Compound & Case & Method & Remark & C_Q (e²qQ/h) of ¹⁷O [MHz] & Asymmetry parameter η of the electric field gradient tensor \\
\hline
amorphous In-Ga-Zn oxide (In:Ga:Zn = 1:1:4) & O atom (bonded to 2 Ga and 2 Zn; to 2 Ga and 1 Zn without the defect; 3.58 Å from the defect) at an O vacancy (charge +2; the missing O was bonded to 1 Ga and 3 Zn; nearest metals Zn at 2.2 Å, Zn at 2.4 Å, Ga at 2.4 Å, Zn at 2.6 Å and Ga at 3.1 Å) & r²SCAN & such values missed their lab check; a learned potential made the glass & 4.01 & 0.63 \\